DFT results

BaMgAl2Ga (F222) | MACE-MPA-0 (machine-learned potential) | atomic volume: 25.0 Å³ per atom
Cd4LaY (F-43m) | GGA-PBEsol | atomic volume: 24.0 Å³ per atom
ZrVN (P3m1) | MACE-MPA-0 (machine-learned potential) | bulk modulus B0: 140 GPa
Mg3ZrTi2Pd6 (Immm) | PET-MAD-S 1.6 (machine-learned potential) | vt (polycrystal): 1.978 km s⁻¹ | θD from the mean sound velocity: 262.4 K